Computed values

At the PBEsol level, pyrite-type RhSe₂ (space group Pa3̄) shows a density of states within about 0.4 eV of the Fermi level of 0.659 states/eV per atom.
At the HSE06@PBE level, the (001) facet of MgC₂ (space group I4/mmm) (film 11.3 angstroms in thickness) shows an electron affinity of 3.99 eV.
According to PBEsol, Sb substituting for Si (site 1 of 3) in TaSi3C2Ge2 (space group Cm) (1 in 9) has a lattice constant a of 9.865 Å, a lattice constant b of 3.021 Å, a lattice constant c of 8.123 Å, a mean distance from the doped site to its 3 nearest neighbours of 2.140 Å and a change in volume per atom of 4.946 %.
At the PBEsol level, the (101) facet of ThCr2Si2-type BaNi₂As₂ (film 7.7 angstroms in thickness) shows a mean distance to the nearest neighbour of 2.488 Å, a distance between the film's outermost nuclei of 6.572 Å and a shortest distance between two atoms of 2.274 Å.
According to revTPSS, ordered Mg₀.₇₅Cd₀.₂₅O (space group Pm3̄m) has an energy of mixing from MgO and CdO in the Fm-3m structure of 134.4 meV/atom.
At the LDA level, a neutral Zn-on-Si antisite in Cu2ZnSiSe4 (space group I-4) (32-atom cell, from the pure elements) (remark: doubtful: it includes the strain energy of another functional's geometry) shows a defect formation energy of 0.58 eV.
According to PBE, WAu (space group Pm3̄m) has a density of states within about 0.4 eV of the Fermi level of 1.200 states/eV per atom.
At the PBE level, ordered In₀.₂₅Ga₀.₂₅Al₀.₅ (space group Pm) shows a density of states within about 0.4 eV of the Fermi level of 0.391 states/eV per atom.
At the BLYP level, the (112̄0) facet of YAlO₃ (space group R3̄c) (film 10.6 angstroms in thickness) shows an ionization potential of 6.16 eV.
At the LDA level, Fe3CoPd4Ni4 (space group Pmm2) shows a density of states within about 0.4 eV of the Fermi level of 0.968 states/eV per atom, a spin polarisation near the Fermi level of -56.49 % and a largest spin moment on one atom of 2.985 μB.
According to PBE, the (010) facet of FeCoB₂ (space group Amm2) (film 7.2 angstroms in thickness) has a net moment of 0.41 μB per atom.
According to r2SCAN, ThCr2Si2-type BaRh₂As₂ has a computed band gap of 0.00 eV.